When MnGa6 [Cmcm] is calculated with PBEsol+DMFT, the max. long-lived d moment (PM state) is 0.328 Bohr magnetons and the maximum equal-time d-shell moment is 2.014 Bohr magnetons.